Simulation summary

amorphous In-Ga oxide (In:Ga = 1:1), O atom (bonded to 1 In and 2 Ga at 1.83 to 2.23 Å), defect-free, quenched sample 2 | HSE06 on r2SCAN geometries (remark: such values missed their lab check; a learned potential made the glass) | ¹⁷O C_Q 6.74 MHz
unmodified iridium (111), ordered monolayer of the thiol C12H26S (R-SH → RS* + ½ H2, R = dodecyl) | rev-vdW-DF2 (remark: this kind of calculation missed its lab check) | packing density with the lowest energy per molecule among 3.93, 4.49 and 5.24 3.93 molecules/nm²
isolated neutral N–Br atom pair, lowest electronic state found, classical scattering by the repulsive part of the potential, by centre-of-mass energy | scalar-relativistic PBE0 (remark: not checked against measurements) | elastic momentum-transfer cross section Qm at 100 eV 2.52 Å² | elastic momentum-transfer cross section Qm at 300 eV 1.47 Å² | elastic momentum-transfer cross section Qm at 1000 eV 0.669 Å² | elastic momentum-transfer cross section Qm at 3000 eV 0.292 Å²
Er-substituted m-phase HfO2 (P21/c) with an Er cation fraction of 6.25% and a compensating O-vacancy fraction of 1.56%, clamped to the polar phase's (111) plane at 0% biaxial strain, in its own lowest orientation, one quasi-random Hf30Er2O63 cell | r2SCAN+rVV10 (remark: not checked against measurements; the monoclinic phase is strongly distorted) | shortest pseudocubic lattice parameter 5.073 Å | bpc (apc ≤ bpc ≤ cpc) 5.174 Å | largest of the three pseudocubic cell lengths 5.377 Å
O (interstitial) at the Al3Sc/TiN coincidence interface ((111)∥(111), N-terminated TiN), one solute atom per 0.87 nm², matched at 1:4 surface cells, rotated by 0°, TiN strained by -3.4% and -3.4% | r2SCAN (remark: not checked against measurements; an idealized interface, with no sites tried inside the TiN; the fracture surfaces are metastable; the conductor would break within itself first) | energy to move a solute from an interstitial site in bulk Al3Sc to the Al3Sc fracture surface (negative if bound) -1.69 eV
a-GaZnO (Ga:Zn = 2:1), O atom (bonded to 2 Ga and 1 Zn; 2.73 Å from the defect) at interstitial H (charge -1; as a hydroxyl; nearest metals Ga at 2.4 Å, Zn at 2.4 Å, Ga at 2.7 Å, Ga at 2.9 Å and Ga at 2.9 Å) | r2SCAN (remark: not checked against measurements; a learned potential made the glass; metals trap two of the electrons, and in HSE06 such forms are almost never as stable as charge +1; includes a lasting rearrangement of the glass; without the cell's charged background, about 0.2 eV higher per unit of positive charge; with the core hole its sign may differ) | initial-state oxygen 1s core-electron binding energy minus its mean value in the film without defects 0.15 eV | defect-induced initial-state shift in the O 1s binding energy of the same atom 0.21 eV
surface reaction SiBr2N(CH3)2_ads → N(CH3)2_ads + SiBr2_ads on tetragonal MoSi2(112), Si termination | r2SCAN+rVV10//rev-vdW-DF2 (remark: the same calculation in rev-vdW-DF2 missed its lab check) | activation energy from the adsorbed reactant 0.35 eV
gaseous RuI2(CO)4, name: tetracarbonyldiiodoruthenium | ωB97M-V without VV10//ωB97X-D3(BJ) | permanent dipole moment (PDM) 4.69 D
gaseous Cu(OH)⁺, doublet, cation of: hydroxocopper | ωB97X-D3(BJ) | Hirshfeld charge of the copper atom 0.87 e | Hirshfeld charge on the OH ligand 0.13 e | Hirshfeld spin on Cu 0.22 | unpaired spin population on the hydroxyl ligand from Hirshfeld analysis 0.78
silicon-I, H_i–Zn_Si pair, charge 0, spin 1/2, about C1 symmetry, nucleus: Si with 4 Si at 2.35 to 2.36 Å, 3.76 Å from the atom with the most spin | r2SCAN on HSE06 geometries (remark: probably depends on the cell's size; the isotropic part lacks core polarization) | ²⁹Si isotropic hyperfine coupling constant -9.34 MHz | ²⁹Si anisotropic HFCC A_aniso (A∥ = A_iso + 2A_aniso) -3.42 MHz
fluorinated bixbyite In2O3(111), with 10.1 F per nm², band of the In-F stretch of F bonded to two In (4 modes per cell), 1.8 nm² cell | r2SCAN+rVV10 (remark: such values missed their lab check in r2SCAN+rVV10; one of several forms of this termination; noisy force constants; less sure, as it couples to atoms that were held) | intensity-weighted mean harmonic frequency 432 cm⁻¹
AlI3 adsorbate on the Al/Co-terminated CoAl(110) facet | rev-vdW-DF2 (remark: this method missed its lab check; an adsorbate has partly split) | E_ads (negative if bound) -3.56 eV | formation energy (reference species: Al(s), HI(g), H2(g)) -6.27 eV
gaseous InMe2I, name: iododimethylindium | ωB97X-D3(BJ) | vibrational zero-point energy 1.964 eV
a-InGaO (In:Ga = 2:1), O atom (neighbours Ga at 1.91 Å (which has 4 O), Ga at 1.98 Å (5 O), In at 2.27 Å (6 O), In at 2.40 Å (3 O); 2.51 Å from the defect) at an O vacancy holding one H (charge -1; as H on metal; the missing O was bonded to 2 In and 1 Ga; nearest metals In at 1.4 Å, In at 1.9 Å, Ga at 2.2 Å, In at 3.4 Å and In at 3.4 Å) | LAK ΔSCF on r2SCAN geometries (remark: not checked against measurements; a learned potential made the glass; metals trap two of the electrons, and in HSE06 such forms are almost never as stable as charge +1; without the cell's charged background, about 0.2 eV higher per unit of positive charge) | O 1s core-level binding energy shift relative to the O average in the defect-free film 0.28 eV
Sn single atom + 21.8° 5/7 tilt GB (B-B bonds) in free-standing h-BN monolayer, where it lands from above, in a periodic sheet of 96 atoms | HSE06+rVV10 on r2SCAN+rVV10 geometries (remark: the cell has a second, opposite boundary) | energy of the highest occupied state referenced to the atom-side vacuum level -4.16 eV | LUMO level, with the atom-side vacuum level as zero -2.36 eV
methyl-terminated amorphous SiO2 with residual OH (2.8 Si-CH3 and 1.4 OH per nm²), a model of SiOCH, reaction C-H* + RuO4 → C-(RuO4·H)* at a full inhibitor layer of butanoic acid (bound by nPrCOOH + OH* → C4H7O2* + H2O; 0.7 per nm²), 1.45 nm² cell | ωB97M-V//r2SCAN+rVV10 (remark: not checked against measurements; its electronic state is in doubt; one patch of a glass that a learned potential made; the slab may have a lower form) | TS energy relative to separated reactants 0.85 eV | surface reaction barrier starting from the adsorbed state 1.28 eV | ΔETS = ETS(with inhibitor) − ETS(without inhibitor), best site on each surface 0.06 eV
(110) slab in vacuum with 3 cation layers cleaved from bulk rock-salt AlN (space group Fm-3m), bare | r2SCAN+rVV10 (remark: not checked against measurements) | mean cation q_Bader (cation layer 1 from the surface, two-face average) 2.26 e | mean cation q_Bader (cation layer 2 from the surface, two-face average) 2.45 e
oxygen atom at a regular site near the amorphous HfO2/amorphous InGaZn4O7 interface, 0.1 Å into the amorphous InGaZn4O7 from interface 2, total charge +1, reaction: O-H → H on another O, sought towards the channel's middle | HISS + transition-state theory with a kT/h prefactor (remark: one path at one site in one model; not checked against measurements) | decadic logarithm of the forward rate constant in 1/s, corrected for zero-point energy, at 125 °C 8.5 | decadic logarithm of the forward rate constant in 1/s, corrected for zero-point energy, at 400 °C 10.5 | zero-point-corrected log10 of the reverse reaction rate in s⁻¹ at 125 °C 7.4 | zero-point-corrected log10 of the reverse reaction rate in s⁻¹ at 400 °C 9.9
aqueous cleavage of the Si-O bond of SiF2-O in the ring SiF2O(SiH2O)3 (a cluster model of SiO2) by acid hydrolysis with H3O⁺, 3 further explicit waters, etchant at 1 mol/L, associative path | ωB97M-V/C-PCM//B3LYP-D4 (remark: this method missed its lab check; the change with temperature is unreliable; probably too high, as the hydronium must stay beside the bond) | decadic logarithm of the Eyring–Polanyi rate per bond in s⁻¹ at 80 °C with etchant at 1 mol dm⁻³ -4.7 | decadic logarithm of the Eyring–Polanyi rate per bond in s⁻¹ at 160 °C with etchant at 1 mol dm⁻³ -3.6
gas-phase DEA channel SiH2(OH)2 + e⁻ → SiH2(OH) + OH⁻ | PBE0-D3(BJ)//ωB97X-D3(BJ) (remark: not checked against measurements) | reaction threshold energy from thermochemistry at 0 K 3.78 eV
isolated TiO2(110) slab of 8 cation layers cleaved from bulk anatase (I41/amd), bare | r2SCAN+rVV10 (remark: not checked against measurements) | in-plane polar displacement of cations relative to anions at the film centre (magnitude) 0.046 Å | magnitude of the cation off-centring relative to the anions, perpendicular to the surface, at the centre of the film 0.000 Å
gas-phase reaction BeMe2 → BeMe + Me | a collision-limit estimate on ωB97M-V//PBE0-D3(BJ) (remark: not checked against measurements) | log₁₀ of the upper-bound high-pressure-limit rate coefficient in s⁻¹ at 200 °C -27.2 | log₁₀ of the upper-bound high-pressure-limit rate coefficient in s⁻¹ at 300 °C -19.4 | log₁₀ of the upper-bound high-pressure-limit rate coefficient in s⁻¹ at 400 °C -13.9
H/GaN(0001), reaction GaCl(g) + H* → GaHCl* (insertion in a surface bond) at a surface Ga atom, H on three top atoms in four, 1.05 nm² cell | rev-vdW-DF2//r2SCAN+rVV10 (remark: not checked against measurements) | barrier height referenced to the adsorbed state 1.94 eV | transition state energy with respect to the isolated reactants 0.34 eV | activation energy for the back reaction 1.72 eV
monoclinic HfO2 in P21/c, Si on Hf's site next to interstitial N, charge 0, spin 1/2, about C1 symmetry, nucleus: N with 1 O at 1.33 Å, 1 Si at 1.87 Å and 2 Hf at 2.32 to 2.77 Å, part of the defect and with the most spin | PBEsol on HSE06 geometries (remark: this charge is never the stable one) | ¹⁴N isotropic hyperfine coupling constant 17.4 MHz | b(¹⁴N) in A∥ = a + 2b 33.0 MHz | CQ(¹⁴N) -4.82 MHz | ∫(ρ↑ − ρ↓) dV over the atom's Voronoi cell 0.642 electrons